| Compound | Case | Theory | Remark | Initial-state contribution to the O 1s binding energy shift from the average over O atoms in the defect-free film [eV] | Initial-state ΔBE(O 1s) vs. the same atom without the defect [eV] |
|---|---|---|---|---|---|
| amorphous gallium zinc oxide with an atomic Ga:Zn ratio of 2:1 | O atom (bonded to 2 Ga and 1 Zn; 2.50 Å from the defect) at an O vacancy holding one H (charge +1; as H on metal; the missing O was bonded to 3 Ga; nearest metals Ga at 1.6 Å, Ga at 2.2 Å, Ga at 2.7 Å, Zn at 3.2 Å and Ga at 3.5 Å) | DFT-r2SCAN | not checked against measurements; a learned potential made the glass; without the cell's charged background, about 0.2 eV higher per unit of positive charge; with the core hole its sign may differ | 0.10 | 0.27 |